Calculated properties

Sc$_{3}$MoN$_{4}$ (P2/c, No. 13) was studied in r²SCAN, where its m$_{e}$* at 22° from the ab-plane normal equals 0.34 m0, its electron effective mass along b equals 0.52 m0 and its electron effective mass at 22° from the a axis equals 2.4 m0. Within r2SCAN+rVV10, CaBi$_{2}$S$_{4}$ (Pnma, No. 62) is found to have a second-order elastic constant C$_{11}$ of 68.5 GPa, a second-order elastic constant C$_{12}$ of 31.8 GPa, a second-order elastic constant C$_{13}$ of 52.0 GPa, a second-order elastic constant C$_{22}$ of 109 GPa, a second-order elastic constant C$_{23}$ of 31.4 GPa and a second-order elastic constant C$_{33}$ of 76.6 GPa. Cu$_{2}$SbF$_{8}$ (C2/m, No. 12) was studied in HSE06, where its calculated band gap E$_{g}$ equals 0.00 eV. BaGd$_{2}$PtO$_{5}$ (P4/mbm, No. 127) was studied in r²SCAN, where its average spin moment per Gd atom including induced moments equals 7 μB. Sr$_{2}$Cu$_{3}$Al$_{6}$ (P$\bar{6}$2m, No. 189) was studied in r²SCAN, where its spectral position of the reflectivity minimum equals 430 nm and its R at the reflectance dip equals 53 %. Ra$_{2}$EuTeO$_{6}$ (Fm$\bar{3}$m, No. 225) was studied in r²SCAN, where its spectral reflectance R(λ) at 450 nm equals 14 %, its spectral reflectance R(λ) at 550 nm equals 13 %, its spectral reflectance R(λ) at 633 nm equals 10 % and its spectral reflectance R(λ) at 650 nm equals 10 %. Within r2SCAN+rVV10, Y$_{10}$Bi$_{3}$Sb$_{3}$ (P$\bar{6}$2m, No. 189) is found to have a DOS at the Fermi level of 0.59 per eV per atom. Within r²SCAN, Ti2BiN (P63/mmc) is found to have a plasma frequency of 5.10 eV, a root-mean-square Fermi velocity of 5.89 ×10⁵ m/s, a product of electrical resistivity ρ and carrier mean free path λ of 11.7 ×10⁻¹⁶ Ω m², a smallest principal plasma frequency of 4.42 eV, a ħω_p (max) of 5.41 eV and a product of resistivity and electron mean free path along the most favourable axis of 10.4 ×10⁻¹⁶ Ω m². Within r2SCAN+U, Na$_{4}$AgCu$_{3}$F$_{12}$ (Im$\bar{3}$, No. 204) is found to have a volume per atom of 12.6 A^3/atom. Pb$_{4}$O(PO$_{4}$)$_{2}$ (P2$_{1}$/c, No. 14) was studied in r²SCAN, where its energy above the hull (EAH) equals 0.0 meV atom⁻¹, its cohesive energy equals 4.87 eV atom⁻¹, its density ρ equals 7.14 g/cc and its formation energy E$_{f}$ calculated with spin–orbit coupling (SOC) equals -1.882 eV atom⁻¹. Ca$_{2}$LaAg$_{3}$ (P4/mmm, No. 123) was studied in r²SCAN, where its volume per atom equals 25.9 A^3/atom. Ba$_{6}$Te$_{5}$ (C2/m, No. 12) was studied in r2SCAN+rVV10, where its calculated band gap E$_{g}$ equals 0.00 eV. Within r²SCAN, Nb4VSn2 (R-3m) is found to have a T$_{CW}$ of 629 K. Within r²SCAN, Rb$_{2}$LiCuCl$_{6}$ (Fm$\bar{3}$m, No. 225) is found to have a rubidium electric field gradient (V$_{zz}$) of -0.011 ×10²¹ V/m², an EFG asymmetry parameter η at the Rb site of 0.00, an unsigned quadrupole coupling constant (QCC) of Rb of 0.036 MHz, a highest pure quadrupole resonance frequency of rubidium of 0.018 MHz, a lithium electric field gradient (V$_{zz}$) of 0.00 ×10²¹ V/m² and a copper electric field gradient (V$_{zz}$) of 0.104 ×10²¹ V/m². Within r2SCAN+rVV10, CsRb$_{5}$Cl$_{6}$ (C2/m, No. 12) is found to have a calculated band gap E$_{g}$ of 5.49 eV. Within r²SCAN, BaIr$_{2}$Al$_{3}$ (Cmcm, No. 63) is found to have an average QTAIM charge of Ba of 1.15 e, an average QTAIM charge of Ir of -3.06 e and an average QTAIM charge of Al of 1.65 e.